Crystal; Case; Method; Remark; q_Si (IAO, ground state) [e]
Si₃N₄ on (001) silicon; "Si atom (bonded to 3 Si at 2.35 to 2.41 Å; 2.1 Å from the defect's centre; 5.1 Å into the Si from the interface) at a Si vacancy (charge -1; spin moment 1 μB; 3.8 Å into the Si from the interface) in a stack"; HSE06; "one small model of the interface; atoms move off their sites"; -0.17
m-phase HfO₂(001) on an amorphous SiO₂ layer; "Si atom (bonded to 4 O at 1.59 to 1.67 Å; 2.3 Å from the defect's centre; 0.9 Å into the amorphous SiO2 from the interface) at interstitial H (charge +1; 1.7 Å into the amorphous SiO2 from the interface) in a stack"; HSE06; one small model of the interface; 1.77
SiO₂-covered Si₃N₄; "Si atom (bonded to 1 O at 1.62 Å and 3 N at 1.73 to 1.79 Å; bonded to the added O; 3.1 Å into the amorphous Si3N4 from the interface) at interstitial O (charge 0; 2.9 Å into the amorphous Si3N4 from the interface) in a stack"; HSE06; "one small model of the interface; atoms move off their sites"; 1.56
HfO2/SiO2 on Si0.75Ge0.25(001) strained to Si; "Si atom (bonded to 3 Si at 2.35 to 2.37 Å and 1 Ge at 2.39 Å; 3.9 Å from the defect's centre; 7.3 Å into the Si0.75Ge0.25 from the Si0.75Ge0.25/SiO2 interface at the channel's upper face) at a Si vacancy (charge 0; spin moment 2 μB; 7.3 Å into the Si0.75Ge0.25 from the Si0.75Ge0.25/SiO2 interface at the channel's upper face) in a stack"; HSE06; "one small model of the interface; the alloy is an ordered stand-in"; 0.02